crystal & symmetry & theory & result \\
\hline
Hf3N6TaZr2 & P3m1 & HSE12 & density of states within about 0.4 eV of the Fermi energy 0.200 states/eV per atom \\
Hf2Sc7 & P-31m & GGA-PBEsol & density of states within about 0.4 eV of the Fermi energy 1.535 states/eV per atom; Voigt–Reuss–Hill shear modulus 29.28 GPa; polycrystalline Young's modulus (Hill) 76.11 GPa; C11 112.8 GPa; C12 43.80 GPa; C13 35.75 GPa \\